First-principles data

We ran r²SCAN on the (0001) surface of InTi4N3 in P6_3/mmc (top layer a half layer of In, then Ti) and found that its work function is 4.5 eV.

We ran HSE on the (10-11) surface of AlGeTe3 in P-31m (top layer Te, then Al, from the bulk band edges) and found that its electron affinity is 4.1 eV.

We ran r²SCAN on the (011) surface of La4PdAu3 in Pmm2 (ending in half a plane of Au over Au and La and, on the other side, ending in half a plane of Au over La) and found that its mean surface energy is 1.12 J/m² and its mean tensile surface stress averaged over directions is 0.4 N/m.

We ran r2SCAN with HSE06 band edges on N on S's site in BaBiBS4 in C2/m (site 8j at 0.14 0.25 0.57) (remark: further charges may be stable) and found that its transition level above valence band (+1/-1) is 0.84 eV and its transition level below conduction band (+1/-1) is 1.95 eV.

We ran HSE on the (001) surface of SrAg2TiS4 in I222 (ending in Ag over 2 S, from the bulk band edges) and found that its electron affinity is 4.1 eV.

When the (100) surface of HfSb in P2_13 (top layer HfSb, then HfSb) is calculated with r²SCAN, the work function is 4.0 eV.

We ran r²SCAN on Sr3CaIrO6 in R-3c and found that its formation energy is -2.6 eV/atom.

When Ta4SeS in P4mm is calculated with r2SCAN+rVV10, the nearest neighbours (Ta–S) is 2.54 Å, the nearest neighbours (Ta–Se) is 2.66 Å and the nearest neighbours (Ta–Ta) is 2.81 Å.